LiSbTeO6 (P312) was studied in optB86b-vdW, where its mass per unit volume equals 5.02 g/cm³. tetragonal LuZrSb (I4/mmm) was studied in DFT (r2SCAN), where its E_f equals -0.8 eV/atom. NaSr2GdO4 (Cmmm) was studied in DFT (r2SCAN), where its E_f equals -2.9 eV/atom. A (10-12) slab of trigonal RaBaPt2P2 (P-3m1) was studied in DFT (r2SCAN), where its E_vac − E_F equals 3.0 eV. trigonal Li2SnF6 (P-31m) was studied in hybrid DFT (HSE06), where its calculated minimum direct band gap equals 7.90 eV. monoclinic Na3Sc2(PO4)3 (C2/c) (start: r²SCAN) was studied in G₀W₀@r²SCAN, where its smallest direct energy gap from single-shot GW with r²SCAN orbitals and eigenvalues equals 8.61 eV and its G₀W₀/r²SCAN gap difference E_g(direct) − E_g(fundamental) equals 0.00 eV. Within the learned potential PET-MAD, at its own relaxed structure and not DFT's, trigonal Hg2RhO2 (P-3m1) is found to have a volume after relaxation with a machine learning potential of 16.04 Å3/atom, a ML-potential energy of formation for structures optimised with the same potential of -0.550 eV/atom and a ML-potential decomposition energy (negative if stable, all structures relaxed with the same potential) of 17 meV atom⁻¹. The (0001) surface of Ni2GaGe2Sb (R-3m) was studied in learned potential, on a structure that it relaxed and DFT didn't, where its ΔE_ads of H* (MLFF energy, MLFF-optimised geometry) equals 0.40 eV, its adsorption energy E_ads of CO (structure optimized and energy computed with a machine-learning interatomic potential) equals -0.10 eV and its hydrogen adsorption energy minus CO adsorption energy, relaxed and evaluated with a machine-learning interatomic potential equals 0.51 eV.